Computed values

crystal & symmetry & case & method & mean IS (vs. CaSnO$_{3}$ or SnO$_{2}$) [mm/s] \\
\hline
Sn$_{4}$Ti$_{3}$Y$_{2}$ & Pnma, orthorhombic & 119Sn Mössbauer effect & r²SCAN & 1.78 \\
Sn$_{4}$AuSeS$_{2}$ & P2/m, monoclinic & 119Sn Mössbauer effect & r²SCAN & 3.23 \\
Sn$_{3}$Zn$_{3}$Cu$_{6}$Se$_{4}$S$_{8}$ & Cm, monoclinic & 119Sn Mössbauer effect & r²SCAN & 1.73 \\
Sn$_{3}$Pd$_{12}$Sc & P4/mmm, tetragonal & 119Sn Mössbauer effect & r²SCAN & 1.72 \\
SnCo$_{2}$Sc$_{6}$ & Immm, orthorhombic & 119Sn Mössbauer effect & r²SCAN & 1.71 \\
Sn$_{4}$IrRh$_{2}$ & C2/m, monoclinic & 119Sn Mössbauer effect & r²SCAN & 1.92 \\
Sn$_{2}$Zn$_{2}$Ba & P4/nmm, tetragonal & 119Sn Mössbauer effect & r²SCAN & 2.06 \\
LaCo4Sn6 & I-42m & 119Sn Mössbauer spectrum & r²SCAN & 1.90 \\